At the r2SCAN+rVV10 level, ordered LaSe0.2S0.8 (No. 71) shows a colour CIELAB (L*) of 62, a colour CIELAB (a*) of 31, a colour CIELAB (b*) of 12 and a colour CIELAB (C*) of 33.

At the r²SCAN level, Ca4MgF10 (No. 87) shows a bulk modulus of 94 GPa.

According to r²SCAN, SrCuAuSn2 (No. 119) has a permittivity at 633 nm (ε1) of 6.0 and a permittivity at 633 nm (ε2) of 14.

According to HSE, ZrIr4Zn2Ge (P4/mmm) has a calculated band gap of 0.00 eV.